Simulation summary

WMoSe₄, 2D sheet
functional: SCAN
VBM depth below vacuum: 5.42 eV

Hg4ZnSeTe4 (I-4)
functional: Stillinger-Weber (force field)
bulk modulus B0: 46 GPa